Simulation summary

Calculations on a (01-11) slab of silver subfluoride (Ag<sub>2</sub>F) with RPBE (remark: on (01−11), nearest to Ag) yield a RPBE activation energy for O<sub>2</sub> dissociation from the gas phase of 2.03 eV, a transition-state energy E<sub>TS</sub> for dissociative adsorption of O<sub>2</sub> with the RPBE functional of 2.03 eV and an E<sub>ads</sub>(dissociated O<sub>2</sub>, adjacent fragments, RPBE) of 1.18 eV. With r²SCAN, we obtain for interstitial B in Fe7InN2 (space group Fm-3m) an interstitial boron binding energy of -1.38 eV, a partial atomic volume of a single added B atom of 4.2 Å^3 and a change in total cell magnetisation on addition of one boron atom of -1.94 μB. With r2SCAN+rVV10, we obtain for Cu<sub>8</sub>Ge<sub>3</sub> (space group C2/m, No. 12) a rigidity modulus of 45 GPa and an E-modulus of 121 GPa. Calculations on Cs<sub>2</sub>Pd(IO<sub>3</sub>)<sub>6</sub>(10-11) surface (space group R-3, No. 148) with r²SCAN yield an E<sub>ads</sub> of H<sub>2</sub>O (this calculation's functional) of -0.79 eV. With r2SCAN+rVV10, we obtain for ScMgAl<sub>2</sub>(211) surface (space group P4/mmm, No. 123) a specific surface energy of 1.57 J m-2. With r²SCAN, we obtain for Hf<sub>2</sub>Ta<sub>3</sub>Si<sub>4</sub> (space group Pnma, No. 62) a rigidity modulus of 116 GPa and an E-modulus of 290 GPa. Calculations on Zr on In's site in bixbyite In2O3 (space group Ia-3) with a hydrogen-like model (on r2SCAN's band mass) (remark: a hydrogen-like estimate) yield an E<sub>C</sub> − E<sub>D</sub> (HSE06) of 0.03 eV and a HSE06 energy separation between the deepest defect level and the nearest band edge of 0.03 eV. Calculations on LaIr2Al2 (space group P4/nmm) with r²SCAN yield a net magnetic moment μ of 0.00 μB/atom. Calculations on Al<sub>5</sub>As<sub>3</sub>Se<sub>3</sub> (space group Cm, No. 8) with r²SCAN yield an E<sub>form</sub> of -0.78 eV atom⁻¹. With r²SCAN, we obtain for TiMo (space group Cmmm, No. 65) a net magnetic moment μ of 0.00 μB/atom. Calculations on Ga<sub>2</sub>Ge<sub>2</sub>O<sub>7</sub> (space group C2/c, No. 15) with r²SCAN yield an E<sub>form</sub> of -1.88 eV atom⁻¹. With HSE06, we obtain for TaNbO4 (space group I41/a) a calculated lowest direct bandgap of 1.68 eV and a calculated band gap with SOC of 1.49 eV. Calculations on dinickel silicide (Ni<sub>2</sub>Si) (space group Pnma, No. 62) with LDA yield a crystallographic density D<sub>x</sub> of 7.80 g/cm3, a formation energy with respect to competing phases of -47 meV/atom and a N(E<sub>F</sub>) of 0.48 per eV per atom. As measured, it has a density of 7.23 g/cm³ (orthorhombic). Calculations on the (112) surface of Zr2Ge (space group I4/mcm) with LDA yield a specific surface energy of 2.13 J m-2. With r²SCAN, we obtain for FeCo<sub>3</sub> (space group Pm-3m, No. 221) an E<sub>form</sub> of -0.01 eV atom⁻¹. With r2SCAN+U, we obtain for CdNi<sub>8</sub>Co<sub>3</sub>(PO<sub>4</sub>)<sub>8</sub> (space group P1, No. 1) (remark: the magnetic order is undecided) a largest atomic magnetic moment of 2.61 μB, a net magnetization of 0.14 T and a FM stabilisation energy against the most favourable competing order of -5 meV per magnetic atom. With optB86b-vdW, we obtain for KInO (space group C2/m, No. 12) a net magnetic moment μ of 0.00 μB/atom. With PBEsol, we obtain for Tb<sub>2</sub>MgGe<sub>2</sub>(201) surface (space group P4/mbm, No. 127) a vacuum work function of 3.76 eV. With r²SCAN, we obtain for pentacopper silicide (Cu<sub>5</sub>Si) (space group R32, No. 155) a rigidity modulus of 50 GPa and an E-modulus of 137 GPa. With r²SCAN, we obtain for HfTa<sub>3</sub>C<sub>4</sub> (space group Cmmm, No. 65) a compression modulus of 317 GPa. With r²SCAN, we obtain for Hf<sub>36</sub>PdSi<sub>17</sub>C<sub>18</sub> (space group P-6m2, No. 187) (no spin) an atomic volume of 15.5 Å3/atom. With r²SCAN, we obtain for TbCoSi (space group Pnma, No. 62) an elongation of the Wulff polyhedron of 1.29, a degree of flatness of the equilibrium particle shape of 1.022, a percentage of total facet area from the dominant form in the equilibrium morphology of 47 %, a Wulff-averaged surface energy of 1.38 J m-2, a formation energy of a 5 nm nanoparticle of -0.485 eV atom⁻¹ and a Wadell sphericity of the Wulff polyhedron of 0.91. With r²SCAN, we obtain for LaCu<sub>3</sub>Ni<sub>4</sub>O<sub>12</sub> (space group Im-3, No. 204) a compression modulus of 217 GPa. With r²SCAN, we obtain for Ti<sub>6</sub>ZnSb (space group P-6m2, No. 187) an E<sub>form</sub> of -0.26 eV atom⁻¹. With r²SCAN, we obtain for In<sub>4</sub>AsP<sub>3</sub>(111) surface (space group Amm2, No. 38) a specific surface energy of 0.83 J m-2. With derived from r2SCAN, and from the RPA on the lowest face (on RPBE's orbitals, with r2SCAN's relaxation), we obtain for BaZnBe<sub>2</sub>O<sub>4</sub> (space group P-62c, No. 190) a Griffith fracture toughness (RPA) of 0.552 MPa √m. Calculations on Ca4ZnO5 (space group I4) with HSE06 yield a calculated band gap of 4.89 eV. With r²SCAN, we obtain for Sc<sub>2</sub>Ta<sub>3</sub>Ge<sub>4</sub>(100) surface (space group P2<sub>1</sub>/c, No. 14) a non-dissociative H<sub>2</sub>O adsorption energy with the r2SCAN functional of -1.27 eV. With r²SCAN, we obtain for AgSi29N40 (space group Pm) an atomic volume of 10.6 Å3/atom. Calculations on CdZnSi2As4 (space group I-4) with r2SCAN+rVV10 yield a compression modulus of 75 GPa. With r²SCAN, we obtain for La<sub>5</sub>Si<sub>4</sub> (space group P4<sub>1</sub>2<sub>1</sub>2, No. 92) an elongation of the Wulff polyhedron of 1, a degree of flatness of the equilibrium particle shape of 1.05, a percentage of total facet area from the dominant form in the equilibrium morphology of 35 %, a Wulff-averaged surface energy of 0.942 J m-2, a formation energy of a 5 nm nanoparticle of -0.560 eV atom⁻¹ and a Wadell sphericity of the Wulff polyhedron of 0.97. With DD-r2SCANH with spin-orbit coupling, we obtain for MgCd<sub>2</sub>Te<sub>3</sub> (space group Cc, No. 9) a lowest direct band-to-band transition energy minus band gap in DD-r2SCANH of 0.00 eV.